crystal & space group & case & theory & remark & result \\
\hline
elementary step Ir(acac)(CO)$_2$(ads) → Ir(acac)(CO)(ads) + CO(ads) on NH-precovered Ir(211) (7.7 NH/nm²) & - & 1.82 nm² cell, acac: acetylacetonate & harmonic transition-state theory on optB88-vdW//rev-vdW-DF2 & the same calculation in rev-vdW-DF2 missed its lab check on clean surfaces' barriers; it may split as it lands; the barrier may be far too high, as the path may not begin at the reactant's lowest pose; the surface itself rearranges; the layer rearranges into a higher form than its reference, and a lower one may exist; may be too fast, as any rise to the separated fragments isn't counted & log10(k$_f$/s⁻¹) at 200 °C 6.3; log10(k$_f$/s⁻¹) at 300 °C 7.4; log10(k$_f$/s⁻¹) at 400 °C 8.2 \\
Cl loss from SiCl$_4$* to give SiCl$_3$* and Cl* on the Si-terminated (10$\bar{1}$2) facet of TaSi$_2$ already carrying 6.5 I adatoms per nm² & - & supercell area of 1.53 nm² & RPBE//rev-vdW-DF2 & the barrier may be too high, as the path starts above the reactants' lowest state; the surface itself rearranges; the layer rearranges into a higher form than its reference, and a lower one may exist; the search may have missed a lower arrangement of the layer; DFT didn't follow the whole path & transition-state energy referenced to the vapor-phase reactant 4.19 eV; difference in gas-referenced transition-state energy between the covered and clean surfaces (covered − clean) 3.18 eV \\
ZrO$_2$($\bar{1}$11) (monoclinic, fluorinated surface, 18.0 F/nm²) & - & reaction Zr* + F* + SiH4(g) → ZrH* + SiH3F(g) at a top Zr atom (originally bonded to 6 F; already out on the surface, 6.4 Å from its lattice site), rebuilt surface geometry, in-plane cell area 1.33 nm² & RPBE//r2SCAN+rVV10 & not checked against measurements; includes a rearrangement of the surface; the surface has many rebuilt forms, and lower ones may exist; the surface is metastable, as it has a lower form & reaction energy for uptake of the ligand 2.53 eV \\
reaction Ni(tmeda)* → Ni* + tmeda* on Ni/Si-terminated NiSi(010) (axes b < a < c) & - & tmeda: tetramethylethylenediamine & RPBE//rev-vdW-DF2 & - & barrier height from the adsorbed reactant to the transition state 0.43 eV \\
α-cristobalite SiO2(101) with 4.9 single silanols per nm² & - & Si atom (in C4H12NO3Si; bonded to O, N and C, and to O of the surface) of the adsorbed product of the step O-SiMe2(NMe2)* + O3 → O-SiMe(NMe2)(OOOMe)* (earlier: SiMe2(NMe2)2 binds at O-H and loses NMe2 as HNMe2), coverage 0.61 per nm² & PBEsol ΔSCF on r2SCAN+rVV10 geometries & its lab check passed, but had no case like this; the product may have lower forms & Si 2p3/2 BE (vs. E$_{vac}$ of the adsorbate-free surface, one-point calibration to experiment) 107.22 eV; ΔBE(Si 2p3/2) vs. the substrate peak -1.18 eV \\
clean Si(100) (p(2×2), buckled dimers) & - & one impact of a neutral 50 eV Ar atom, incident at 55° from the normal, on a line that passes 1.52 Å from Si 0.7 Å below the top and 1.34 Å from Si 1.4 Å below the top, slab at 0 K & r2SCAN molecular dynamics & one trajectory, not a mean & maximum depth d$_{max}$ of Ar below the topmost host atom (negative above it) 0.03 Å; minimum over time of the distance from the projectile to the nearest Si atom 1.42 Å; peak recoil kinetic energy of any single Si atom in the slab 23.89 eV \\
wurtzite GaN & P63mc & Cd on Ga's site next to a vacancy of Ga, net spin 0 μB at charge 0 and 1 μB at charge -1, in a metastable form at charge -1 & DFT-r2SCAN & the same atoms are lower as another defect; a lower electronic state was found; such values missed their lab check & reorganisation energy λ for q = 0, starting at the q = -1 equilibrium geometry 0.76 eV; HR factor, q = 0, starting at the q = -1 geometry 23; effective vibrational energy ħΩ of the charge 0 state along the 0/-1 configuration coordinate 29 meV; reorganisation energy λ for q = -1, starting at the q = 0 equilibrium geometry 0.87 eV; HR factor, q = -1, starting at the q = 0 geometry 29; effective vibrational energy ħΩ of the charge -1 state along the 0/-1 configuration coordinate 27 meV \\
NH$_3$-facilitated splitting of the Si–N linkage of Si(NH$_2$)(OH)$_2$-NH$_2$ (a molecular model of silicon nitride) by water in aqueous media & - & 3 extra explicit H2O, [etchant] = 1 M, associative pathway & ωB97M-V/SMD//B3LYP-D4 & this method missed its lab check & ΔE$_{el}$(separated reactants → product complex) -95.1 kJ/mol \\
B diffusion along the Rh(111)/Ta-terminated WC-type TaN(0001) coincidence interface & - & domain-matched at 16:13 surface unit cells, 13.9° twist, TaN carrying strains of 1.5% and 1.5% & DFT-PBEsol & the same calculation in r2SCAN missed its lab check; an idealized interface & excess energy of B on a substitutional site over the most favorable B configuration there 0.89 eV; ΔE(B_i) relative to the most stable B state there 0.00 eV \\
CH$_3$(ad) → CH$_2$(ad) + H(ad) on IrAl(110) (Al/Ir-terminated) with CH$_3$ precoverage 7.8 nm⁻² & - & supercell area of 1.02 nm² & harmonic transition-state theory on rev-vdW-DF2 & this method missed its lab check on clean surfaces' barriers & log10(k$_f$/s⁻¹) at 200 °C 7.7; log10(k$_f$/s⁻¹) at 300 °C 8.7; log10(k$_f$/s⁻¹) at 400 °C 9.3; log10 of the backward rate constant in site⁻¹ s⁻¹ at 300 °C and unit coverages 5.0 \\
B diffusion in fcc Cu along the Σ3 (111) symmetric tilt grain boundary with tilt axis [1$\bar{1}$0] & - & - & DFT-r2SCAN & this method missed its lab check & excess energy of B on a substitutional site over the most favorable B configuration there 0.10 eV; ΔE(B_i) relative to the most stable B state there 0.00 eV \\
bulk AgCl & Fm-3m & etch reaction AgCl(s) + pyridine(g) → AgCl(py)(g) (py = pyridine) & r2SCAN+rVV10 & - & net reaction energy per atom removed 0.94 eV \\
interface-adjacent O interstitial in the SiO$_2$/GaN(1$\bar{1}$00) heterostructure & - & defect bonded to 2 Ga and 1 Si at q = +2 and to 1 Ga and 1 Si at q = -2, located in amorphous SiO$_2$ 0.7 Å from interface 1 & TASK & one site in one model; the same calculation in HSE06 missed its lab check & ε(0/-2) − E$_{VBM}$, GaN 2.36 eV \\
crystalline InGaZnO$_4$ (R3m) containing 4.9×10²⁰ cm⁻³ of substitutional F on 1% of the O positions & - & Ga and Zn in separate layers, periodic neutral dopants, site beside 1 Ga and 3 Zn, undoped r2SCAN lattice, site symmetry 3m, no SOC & TASK on r2SCAN geometries & not checked against measurements; another form is close in energy, and other methods may prefer it & Fermi level position above the CBM (pristine host, same electron density, compensating jellium) 0.718 eV \\
single Pd adatom at a close-packed step of Au(100) & - & - & DFT-PBEsol & - & energy change for attachment to the step from the lower terrace, relative to the terrace site -0.239 eV \\
amorphous In-Ga-Zn oxide (In:Ga:Zn = 5:1:6) & - & In atom (neighbours O at 2.04, 2.05, 2.06 and 2.07 Å; nearest metal Zn at 3.10 Å; 4.34 Å from the defect) at an O vacancy with one H 2.7 Å away (charge 0; as H on metal; the missing O was bonded to 1 In and 3 Zn; the metals nearest to the vacant site are Zn at 1.9 Å, Zn at 2.0 Å, In at 2.2 Å, Zn at 2.2 Å and Zn at 3.1 Å) & LAK on r2SCAN geometries & not checked against measurements; a learned potential made the glass; it may ionize in a larger cell; the isotropic part lacks core polarization; this form is never the stable one in HSE06 & isotropic hyperfine interaction with the indium-115 nucleus 242 MHz; ¹¹⁵In A-tensor principal value (smallest by absolute value) 238 MHz; middle eigenvalue of the In-115 hyperfine matrix (ordered by magnitude) 238 MHz; A$_{max}$(¹¹⁵In) (hyperfine principal value of largest magnitude) 249 MHz \\
(01$\bar{1}$2) surface of α-AlF$_3$ at its hexacoordinate site & - & reaction AlBr* + F* + SiBr4(g) → AlBr2* + SiFBr3(g) at a top Al atom (originally bonded to 6 F), 1.92 nm² supercell & ωB97M-V//r2SCAN+rVV10 & not checked against measurements; a state may be metastable & reaction energy for uptake of the ligand 0.32 eV \\
an O vacancy holding one H in amorphous In-Ga-Zn oxide (In:Ga:Zn = 2:1:2) & - & mean over sites & DD-PBE0 + transition-state theory with r2SCAN prefactors & a learned potential made the glass; not checked against measurements; in r2SCAN it would probably ionise first at some sites & log10 rate constant (s⁻¹) at 100 °C for transfer of H from metal to oxygen forming OH, lowest-barrier path, charge state +1 -2.7; log10 rate constant (s⁻¹) at 250 °C for transfer of H from metal to oxygen forming OH, lowest-barrier path, charge state +1 1.8 \\
zinc blende GaP & - & complex formed by a Ga vacancy defect and a Te dopant on a P site, charge +1, spin 3/2, about C3v symmetry, nucleus: Ga with 4 P at 2.35 to 2.37 Å, 2.36 Å from the atom with the most spin, mean of 3 alike & DFT-HSE06 & the ground state is unsure; the isotropic part lacks core polarization & Fermi contact term for ⁶⁹Ga -14.8 MHz; axial hyperfine coupling constant b of ⁶⁹Ga (with A∥ = a + 2b) 1.54 MHz \\
amorphous Ta$_2$O$_5$ with 4.7 OH/nm² & - & reaction O-Ti(NMe2)3* + H2O → O-Ti(NMe2)2(OH)* + HNMe2 (co-reactant's ligand exchange; following O-H* + Ti(NMe2)4 → O-Ti(NMe2)3* + HNMe2; the grafted Ti is bonded to two O and one OH of the surface), 1.27 nm² supercell & rev-vdW-DF2//r2SCAN+rVV10 & not checked against measurements; one patch of a glass that a learned potential made; other bonds change too & ΔE$_{rxn}$ from the separated reactants to the separated products -0.45 eV; ΔE$_{rxn}$ from the separated reactants to the adsorbed products, prior to desorption -1.07 eV; desorption energy of the gaseous product 0.62 eV \\
elementary step SiCl$_2$I* → SiClI* + Cl* at the Co/Si-terminated (110) surface of CoSi$_2$ & - & - & harmonic transition-state theory on optB88-vdW//rev-vdW-DF2 & the same calculation in rev-vdW-DF2 missed its lab check on barriers & log10(k$_f$/s⁻¹) at 200 °C 8.7; log10(k$_f$/s⁻¹) at 300 °C 9.4; log10(k$_f$/s⁻¹) at 400 °C 9.9; log10 of the backward rate constant in site⁻¹ s⁻¹ at 300 °C and unit coverages 10.8 \\
elementary step Ti(CH$_3$)$_2$* → Ti(CH$_3$)* + CH$_3$* over Si/Ti-terminated C54-TiSi$_2$(131) with lattice axes ordered a < b < c & - & - & r2SCAN+rVV10//rev-vdW-DF2 & this method puts whole depositions too far uphill & ΔE$_r$ (each adsorbed species calculated separately) 0.88 eV \\
anatase O$_2$Ti & I4$_1$/amd & Mn dopant on a Ti site, charge +1, spin 2, about Cs symmetry, nucleus: O with 1 Mn at 1.94 Å and 2 Ti at 2.10 to 2.32 Å, 1.94 Å from the atom with the most spin & PBEsol on HSE06 geometries & a lower, rearranged state exists; a state with opposed spins is lower; the ground state is unsure; not a gapped ground state in this method & isotropic hyperfine interaction with the oxygen-17 nucleus -7.09 MHz; axial component of the ¹⁷O hyperfine tensor, (A∥ − A$_{iso}$)/2 -23.6 MHz; ¹⁷O NQCC -8.18 MHz; spin density integrated over the atom's Voronoi cell 0.669 electrons \\
CaF$_2$ (111) surface & - & reaction Ca* + 2 F* + H(Me2amd)(g) → Ca vacancy + CaF(Me2amd)(g) + HF(g) (Me2amd = N,N'-dimethylacetamidinate) at a top Ca atom (originally bonded to 7 F), 1.52 nm² supercell & ωB97M-V//r2SCAN+rVV10 & r2SCAN+rVV10 missed its lab check on which materials etch & net reaction energy per atom removed 6.87 eV \\
SiF$_3$(SiH$_2$F) + H$_2$O → SiH$_3$F + SiF$_3$(OH) (in water) & - & purely implicit solvation in pure water, undissociated molecules at 1 M & PBE0-D3(BJ)/SMD//B3LYP-D4 & checked against only a few measurements & Δ$_r$G(25 °C) -119.1 kJ/mol \\
OH/H-terminated Si$_{0.5}$Ge$_{0.5}$(100) (OH on Si and H on Ge of each dimer, alternating sides along the row) & - & C atom (in C5H2F6O2; bonded to H and 2 C) of reacted hexafluoroacetylacetone (enol) (inserted into a surface Ge-Si bond), at a coverage of 0.82/nm² & r2SCAN+rVV10 & one random arrangement of the alloy; other products may be lower & bonded C–H distance 1.08 Å; shortest C–C bond length 1.34 Å; maximum bond distance r$_{max}$(C–C) 1.50 Å; Δz above the uppermost heavy atom of the adsorbate-free surface 0.9 Å \\
non-crystalline Ga-Zn oxide of metal composition Ga:Zn = 5:1 & - & 12 Zn atoms, pristine, quenched model 3 & HSE06 on r2SCAN geometries & such values missed their lab check; a learned potential made the glass & site-averaged absolute value of C_Q for ⁶⁷Zn (all Zn sites) 20.2 MHz; average magnitude of C_Q(⁶⁷Zn) for the 7 Zn atoms bonded to 4 O 19.8 MHz; average magnitude of C_Q(⁶⁷Zn) for the 4 Zn atoms bonded to 5 O 20.1 MHz \\
hexagonal La$_2$O$_3$ & P$\bar{3}$m1 & complex formed by an O vacancy defect and an Y dopant on a La site, q = +2, 4-fold coordinated O site, host O–La bond lengths 2.37–2.45 Å & DFT-r2SCAN & such values missed their lab check & O 1s ΔBE (initial state, defective minus perfect crystal, 3-atom average at 2.0 Å from the defect center) 0.20 eV; O 1s ΔBE (initial state, defective minus perfect crystal, 3-atom average at 3.3 Å from the defect center) 0.21 eV; O 1s ΔBE (initial state, defective minus perfect crystal, 3-atom average at 3.9 Å from the defect center) 0.31 eV; initial-state O 1s core-level binding energy shift relative to the pristine crystal for an atom 4.9 Å from the defect center 0.06 eV \\
Y/Mo co-substituted HfO$_2$ (monoclinic, P21/c) with cation fractions of 6.25% and 3.12%, respectively & - & σ = 0, single SQS configuration, Hf$_{29}$Y$_2$MoO$_{64}$ & DFT-r2SCAN & not checked against measurements & relative energy (polar Pca2_1 phase = 0) -51.9 meV per formula unit \\
non-crystalline In-Zn oxide of metal composition In:Zn = 1:5 & - & pristine, quenched model 4 & LAK ΔSCF on r2SCAN geometries & such values missed their lab check; a learned potential made the glass & Δ[E$_B$(O 1s) − E$_B$(In 3d)] (mean binding energies, relative to crystalline In$_2$O$_3$) -0.13 eV; Δ[E$_B$(O 1s) − E$_B$(Zn 2p)] (mean binding energies, relative to crystalline ZnO) -0.41 eV \\
IrSi & Pnma & F$_\text{i}$ diffusion, at the energy minimum F displaces one Si atom and sits on its lattice site & RPBE on rescaled r2SCAN geometries & not checked against measurements; one hop wasn't confirmed by a DFT saddle, so a barrier may be higher & migration barrier for 3D diffusion without ZPE correction 1.18 eV; energy barrier to diffusion in 3D with zero-point vibrational energy from r2SCAN 1.15 eV \\
GaAl7N8 & Cm & Ir on Al's site, an ordered alloy, on the 4b site with 4 N neighbours at a mean 1.89 Å & DD-RSH-CAM & - & emission linewidth at 300 K for electron capture by the +1 charge state 0.63 eV \\